transition-state theory on r²SCAN+rVV10 gives the reaction OH* + triazole → C2H2N3* + H2O (triazole = 1,2,4-triazole) on amorphous SiO2 surface with an OH density of 4.1 nm⁻² (1.45 nm² supercell, gas pressure 10 Pa) (remark: not checked against measurements; one patch of a glass that a learned potential made; the slab has a lower form) a −kB d ln k_des/d(1/T) of the gaseous product at 250 °C of 0.63 eV, a log10 of the prefactor of desorption of the gaseous product in s⁻¹ at 250 °C of 15.3 and a lg(k_des/s⁻¹) for gaseous product desorption, T = 250 °C of 9.3.